* Nb2Mo3Si10 (Fmmm): DFT (r2SCAN) unit cell dimension a 4.578 Å, unit-cell parameter b 7.961 Å, unit-cell edge length c 22.82 Å
* Sr2CoB2O6 (C2/m), Lu substituting for Sr, 1 in 6: DFT (r2SCAN) (remark: not the ground state) unit cell dimension a 9.214 Å, unit-cell parameter b 5.052 Å, unit-cell edge length c 6.004 Å, average distance from the impurity site to the 9 nearest atoms 2.449 Å, volume change per atom -0.741 %
* Bi4 Si1 Te7 (P-3m1, #164): r²SCAN+rVV10 unit cell dimension a 4.333 Å, unit-cell edge length c 24.45 Å
* cobalt(III) chloride (R-3, #148): r²SCAN+rVV10 unit cell dimension a 5.714 Å, unit-cell edge length c 16.80 Å, crystallographic density Dx 3.466 g cm⁻³, average nearest-neighbor distance 2.236 Å, average spacing between neighboring layers 5.602 Å
* Co3 Ir3 Mo2 (P-6m2, #187): DFT (r2SCAN) unit cell dimension a 5.366 Å, unit-cell edge length c 4.251 Å
* TiAl3-type Pd3In (I4/mmm, #139), titanium substituting for palladium (Ti_Pd) (site 2 of 2), substitution level 1/24: DFT (r2SCAN) unit cell dimension a 4.071 Å, unit-cell edge length c 7.753 Å, average distance from the impurity site to the 12 nearest atoms 2.801 Å, volume change per atom 0.508 %
* Co3 Cu1 Ni4 (P4mm, #99), platinum substituting for nickel (Pt_Ni) (next to 4 Cu and 8 Ni), Pt doping level: 6.25%: DFT (PBEsol) unit cell dimension a 2.468 Å, unit-cell edge length c 14.04 Å, average distance from the impurity site to the 12 nearest atoms 2.514 Å, volume change per atom 1.747 %
* Ga11 Ge1 Hf12 Ta8 (Amm2, #38): DFT (r2SCAN) unit cell dimension a 10.86 Å, unit-cell parameter b 13.64 Å, unit-cell edge length c 7.880 Å